Computed values

According to r2SCAN+U, Fe10O11 (P-1) has a nearest neighbours (Fe–O) of 2.02 Å. At the r2SCAN meta-GGA level, MgMn2AuN (P4/mmm) shows a nearest neighbours (Mn–N) of 2.01 Å, a nearest neighbours (Mg–N) of 2.14 Å and a nearest neighbours (Mg–Au) of 2.84 Å.